- C (space group Ia-3), (001) surface, 4.5 Å film, hydrogen-capped: PBE0@PBE VBM depth below vacuum 4.98 eV
- BaAsBr (010) (space group Cc), 9.8-Å-thick slab: DFT-LDA (remark: doubtful: the cells may differ in a second way, such as a distortion that only some of them made, so their differences needn't come from the stated change) VBM depth below vacuum 3.86 eV
- ordered In0.5Ga0.5S (space group P63mc), isolated sheet, N = 2 layers: r²SCAN (remark: doubtful) VBM depth below vacuum 5.93 eV
- ScGaO3 (space group Pnma), (001) surface, 10.0 Å film: HSEsol VBM depth below vacuum 7.49 eV